DFT results

Ba2VS4 in I4/mmm, substitutional niobium on the vanadium site, 1 in 5; r2SCAN+rVV10 (remark: doubtful: the average over energy may be far from the value at the Fermi level itself, and can even change the other way); density of states within about 0.4 eV of the Fermi level 0.278 states/eV per atom; spin polarisation near the Fermi level 80.49 %
CaLaS2 in P4/mmm, (110) facet, 17.2 Å film; SCAN+rVV10; work function 1.95 eV
Hf2S in P63/mmc, substitutional fluorine on the sulfur site, 1 in 8; LDA; density of states within about 0.4 eV of the Fermi level 0.568 states/eV per atom
LaMn2BSi2 in P4/mmm, neutral lanthanum vacancy, 24-atom cell, from the pure elements; SevenNet-0 (machine-learned potential); defect formation energy 3.83 eV
rocksalt NpTe; LDA; density of states within about 0.2 eV of the Fermi level 4.519 states/eV per atom; mean Fermi velocity 0.771 10⁵ m/s; spin polarisation near the Fermi level 89.07 %; largest spin moment on one atom 3.813 μB
W2RuIr4Cu in P3m1, (11-20) surface, 6.8 Å film; r2SCAN; mean distance to the nearest neighbour 2.573 Å; distance between the film's outermost nuclei 5.451 Å; shortest distance between two atoms 2.470 Å
15R-SiC, substitutional tin on the silicon site (site 3 of 5), 1 in 20; PBEsol; substitution energy 3.06 eV
ZrW6B7 in C2/c, far pair; r2SCAN+SOC; density of states within about 0.4 eV of the Fermi level 0.340 states/eV per atom
MgPtNiAl in F-43m, (110) surface, 17.0 Å film; SevenNet-0 (machine-learned potential); surface energy 1.12 J/m²
Mg2Al2S2Se3, 2D sheet; r2SCAN; electron affinity 2.92 eV
ReFeP, (010) film, about 8 Å thick, with Cr for the outermost Fe; PBEsol; density of states within about 0.2 eV of the Fermi level 0.872 states/eV per atom; spin polarisation near the Fermi level 15.99 %; largest spin moment on one atom 2.475 μB
Ba2MgZn3Si4 in P-4m2, substitutional lithium on the zinc site (4-fold site), 1 in 12; PBEsol; density of states within about 0.4 eV of the Fermi level 0.273 states/eV per atom